{"compound": "PbSnSeTe", "space_group": "#123", "system": "+3% uniaxial strain along [100]", "method": "PBE", "E_strained − E_unstrained [meV/atom]": 4.271, "uniaxial normal stress (compression negative) [GPa]": 1.497}
{"compound": "NiAs-type nickel antimonide", "system": "+2% biaxial strain in the (0001) plane, other dimensions held", "method": "PET-MAD-S 1.6 (machine-learned potential)", "E_strained − E_unstrained [meV/atom]": 10.18, "mean in-plane stress σ∥ (positive = tensile) [GPa]": 4.585}
{"compound": "InGaN₂", "space_group": "#115", "system": "+4.5% uniaxial strain along [001], other dimensions held", "method": "SevenNet-l3i5 (machine-learned potential)", "E_strained − E_unstrained [meV/atom]": 17.08, "uniaxial normal stress (compression negative) [GPa]": 8.707}
{"compound": "AlB₅P₆", "space_group": "#8", "system": "-0.8% uniaxial strain along [100]", "method": "PET-OMat-S (machine-learned potential)", "E_strained − E_unstrained [meV/atom]": 0.711, "uniaxial normal stress (compression negative) [GPa]": -2.141}